Calculated properties

tetragonal TiAl3 intermetallic (space group I4/mmm, tetragonal), vanadium diffusion by exchange with a vacancy, starting from V on Al's site and a vacancy of Al, whose lowest pair has V moved to Ti's site by RPBE on r2SCAN geometries -> V magnetic moment in the lowest-energy configuration 0 μB
OH-terminated amorphous HfO2 (6.7 OH nm⁻²), N atom (bonded to H, and to O and 2 Hf of the surface) of intact adsorbed NH, coverage 0.84 per nm² by PBEsol ΔSCF on r2SCAN+rVV10 geometries (remark: its lab check passed, but had no case like this; one small patch, and a learned potential made the glass; a bond of the surface opens) -> N 1s core ionization energy (relative to the vacuum level of the surface with no adsorbate, calibrated using one experimental peak) 403.49 eV
lanthanum-doped HfO2 in the polar Pca2_1 phase, La on 6.25% of cation sites with compensating V_O on 1.56% of O sites, clamped to the polar phase's (001) plane at -3% biaxial strain, in its own lowest orientation, one quasi-random Hf30La2O63 cell by r2SCAN+rVV10 -> CN_eff(La) 6.4, d_mean(La), bond length 2.379 Å, CN_eff(Hf) 6.6, d_mean(Hf), bond length 2.121 Å, CN_eff(O) 3.3, d_mean(O), bond length 2.125 Å
the reaction Ta(NH)Cl4* → TaCl4* + NH* on N-terminated ε-TaN(10-11) by harmonic transition-state theory on rev-vdW-DF2 (remark: this method missed its lab check on barriers; the saddle has no imaginary mode on a rigid slab; the barrier may be too low, as DFT didn't follow the whole path) -> log10 of the backward rate constant in site⁻¹ s⁻¹ at 300 °C and unit coverages -0.5
α-Al2O3 (space group R-3c, rhombohedral), C(Al)–Y(Al) pair, charge 0, spin 1/2, about C1 symmetry, nucleus: O with 4 Al at 1.84 to 1.97 Å, 2.54 Å from the atom with the most spin by DFT-HSE06 -> p-orbital spin population in the atom's PAW sphere 0.010 electrons
reaction HfCpCl3* → Hf(cyclo[CCHCHCHCH])Cl3* + H* on Si-terminated HfSi(210) (axes b < c < a) by RPBE//rev-vdW-DF2 (remark: this method puts whole depositions too far uphill; an adsorbate's ring lies on the surface, and has nearly left its metal) -> reaction energy for separately adsorbed reactants and products 0.54 eV
rhombohedral zinc indium gallium oxide ZnInGaO4 (space group R3m, rhombohedral), Pt(i) by DFT-r2SCAN -> Bader charge of the Pt atom in charge state 0 -0.07 e
amorphous multicomponent oxide with In, Ga and Zn cations in a mole ratio of 1:3:2, O atom (bonded to 2 Ga and 2 Zn; 2.61 Å from the defect) at an O vacancy holding two H (charge +2; as one H on metal and a hydroxyl; the missing O was bonded to 2 Ga and 2 Zn; nearest metals Zn at 1.5 Å, Ga at 1.9 Å, Zn at 2.2 Å, Ga at 2.3 Å and Ga at 3.3 Å) by DFT-r2SCAN (remark: not checked against measurements; a learned potential made the glass; without the cell's charged background, about 0.2 eV higher per unit of positive charge; with the core hole its sign may differ) -> initial-state ΔBE(O 1s) vs. the O mean in the defect-free film 0.63 eV, O 1s BE shift (initial state only, same atom, defective minus pristine) 0.17 eV
bare ZrN(100) following fluorine adsorption, 2.4 × 10¹⁴ cm⁻² F added, reaction 1/2 F2(g) → F(surface), 0.84 nm² cell by rev-vdW-DF2//r2SCAN+rVV10 (remark: not checked against measurements) -> avg. reaction energy, zero to current coverage -4.89 eV, mean energy of reaction for raising the coverage from 1.2 per nm² to this value -4.86 eV
amorphous In-Ga-Zn oxide (In:Ga:Zn = 1:1:2), In atom (bonded to 4 O; 3.64 Å from the defect) at an O vacancy (charge 0; the missing O was bonded to 2 Ga and 1 Zn; nearest metals Zn at 1.5 Å, Ga at 1.8 Å, Ga at 2.1 Å, Zn at 3.1 Å and Zn at 3.3 Å) by DFT-r2SCAN (remark: such values missed their lab check, which had only other elements; a learned potential made the glass; includes a lasting rearrangement of the glass; the sign means little, as η is near 1) -> ¹¹⁵In NQCC (C_Q) 203 MHz, asymmetry η_Q of the quadrupole coupling tensor 0.99
MoSi2 (space group I4/mmm), added Re atom, having taken the site of one Mo, which it pushed off by DFT-r2SCAN -> atomic magnetic moment of rhenium 0 μB, V_rel 26.4 Å3, shortest Re-Si interatomic distance 2.42 Å, shortest Re-Mo interatomic distance 2.50 Å
gaseous Mg(OH)(OEt), name: ethoxo(hydroxo)magnesium by binary-encounter-Bethe (BEB) theory on Hartree-Fock orbitals with an ωB97M-V threshold (remark: this method missed its lab check) -> maximum total ionisation cross section by electron impact 11.7 Å²
near-interfacial oxygen vacancy in the SiO2/Si(001) system, 5.9 Å into the amorphous SiO2 from interface 1, total charge 0, reaction: Si-Si + a free H atom → Si• + H-Si, or a bridge of H by RPBE (remark: one path at one site in one model; the climb out of an intermediate well exceeds this barrier; more than one step, with one saddle converged; not checked against measurements) -> forward reaction barrier 0.26 eV
NH2/H-terminated AlN(10-10) (one NH2 per surface Al, one H per surface N), etch step *Al + *NH2 + HBr(g) → *Al-Br + NH3(g) (HBr turning NH2 into NH3; once the site has reacted with 1 HBr), 0.93 nm² cell by r2SCAN+rVV10 (remark: the surface itself has a lower, rearranged form) -> new Al-Br bond length in the product 2.79 Å
inward diffusion of H at the stepped Ir(211) surface, the most weakly bound atom of an adsorbed layer of 15.1 H atoms/nm² (11 per cell), with the others left on the surface, from its most stable site on the surface to that up to 2.15 Å deep by r2SCAN+rVV10 on rescaled rev-vdW-DF2 geometries (remark: not checked against measurements; a lower route may have been missed) -> E_a (overall, without ZPE) 1.41 eV
MoOF4(ads) → MoOF3(ads) + F(ads) on Mo(110) at an O precoverage of 10.7 nm⁻², 1.12 nm² cell by optB88-vdW//rev-vdW-DF2 (remark: the same calculation in rev-vdW-DF2 missed its lab check on clean surfaces' barriers; the layer rearranges into a higher form than its reference, and a lower one may exist; an adsorbed state may be short-lived; the layer has a lower arrangement that the search missed) -> transition-state energy relative to the adsorbed reactant 0.35 eV